{"compound": "ScZn3", "space_group": "R-3m", "system": "no spin", "method": "r²SCAN", "volume [Å³/atom]": 16.1}
{"compound": "orthorhombic Ba2SiO4", "space_group": "Pnma", "method": "r²SCAN", "density [g/cm³]": 5.44, "cohesive energy [eV/atom]": 6.14, "observed": "density 5.4 g/cm³"}